- CaPd2Ga5 (space group Immm): r²SCAN average Ca Bader charge 1.43 e, average Pd Bader charge -1.02 e, average Ga Bader charge 0.12 e
- CrTiO3 (space group P1): r2SCAN+U average Cr Bader charge 1.85 e, average Ti Bader charge 2.06 e, average O Bader charge -1.30 e
- AlO4Sr2 (space group I4/mmm, tetragonal): r²SCAN average Sr Bader charge 1.58 e, average Al Bader charge 2.59 e, average O Bader charge -1.44 e
- As2Ba2Mn (space group Ibam, orthorhombic): r2SCAN+rVV10 average Ba Bader charge 1.29 e, average Mn Bader charge 0.74 e, average As Bader charge -1.66 e
- C21H15NO8 (space group P1, triclinic): r2SCAN+rVV10 average C Bader charge 0.37 e, average H Bader charge 0.24 e, average O Bader charge -1.25 e, average N Bader charge -1.38 e
- EuH2 (space group Pnma): r²SCAN average Eu Bader charge 1.41 e, average H Bader charge -0.71 e
- La2Ni4SnGe3 (space group P-4m2): r²SCAN average La Bader charge 1.54 e, average Ni Bader charge -0.45 e, average Sn Bader charge 0.05 e, average Ge Bader charge -0.44 e
- CsTlGa2I8 (space group P-3): r2SCAN+rVV10 average Cs Bader charge 0.87 e, average Tl Bader charge 0.61 e, average Ga Bader charge 1.05 e, average I Bader charge -0.45 e
- Al2C3N3Ti8 (space group P-3m1, trigonal): r²SCAN average Ti Bader charge 1.61 e, average Al Bader charge -0.81 e, average C Bader charge -1.89 e, average N Bader charge -1.86 e
- Ag5Al3 (space group P-1, triclinic): r²SCAN average Ag Bader charge -0.52 e, average Al Bader charge 0.86 e
- Ba3In2O9Te (space group Immm, orthorhombic): r²SCAN average Ba Bader charge 1.59 e, average In Bader charge 1.99 e, average Te Bader charge 3.41 e, average O Bader charge -1.35 e
- LaCo (space group R-3m): r2SCAN+rVV10 average La Bader charge 0.82 e, average Co Bader charge -0.82 e